| Formula | Space group | System | experiment | Functional | Remark | Computed band gap [eV] |
|---|---|---|---|---|---|---|
| Cs2MgPbSe4 | I-42m | - | - | PBEsol+D3 | - | 0.88 |
| InN$_{4}$Sc$_{2}$Y | No. 25 | +2% biaxial strain in the (010) plane | - | SCAN0 | - | 2.74 |
| NiS$_{4}$W | No. 13 | - | - | HSEsol | doubtful: a missing or small moment may come from starting with too little spin, or none | 0.00 |
| Cs$_{2}$O$_{5}$Se$_{2}$ | No. 1 | - | - | DFT-HSE06 | - | 5.15 |
| boehmite (AlHO$_{2}$) | No. 36 | - | - | DFT-r2SCAN | - | 6.24 |
| BLiSe$_{2}$ | No. 122 | at 1.5 GPa | - | r²SCAN+D3(BJ) | - | 2.24 |
| Xe | P63/mmc | at 1.5 GPa | Xe (fcc, Fm-3m) at ambient pressure: band gap = 9.3 eV | HSE06+D3 | - | 7.49 |
| BaSiSnSrZn$_{2}$ | No. 156 | - | - | DFT-HSE06 | - | 0.00 |
| scandium dioxide | No. 2 | - | - | WC | - | 0.00 |
| CsSe$_{4}$TlY$_{2}$ | No. 187 | - | - | r²SCANh | - | 2.46 |
| BiInO$_{3}$ | No. 148 | at 2 GPa | - | r²SCANh | - | 2.87 |
| SnGe4Se4Te | R3m | +1.5% biaxial strain in the (0001) plane, other dimensions held | - | DFT-HSE06 | - | 0.61 |
| TiMoSi3C5 | P3m1 | - | - | DFT (LDA) | - | 0.00 |
| rock-salt lead telluride | - | +1.5% uniaxial strain along [110] | unstrained PbTe (rock-salt, Fm-3m): band gap = 0.3 eV | DFT-PBEsol | - | 0.53 |
| MAX-phase InNZr$_{2}$ | - | +0.75% uniaxial strain along [0001] | - | BEEF-vdW | - | 0.00 |
| GeSi$_{7}$ | No. 8 | -1.6% biaxial strain in the (001) plane | - | evGW0@r²SCAN | - | 0.98 |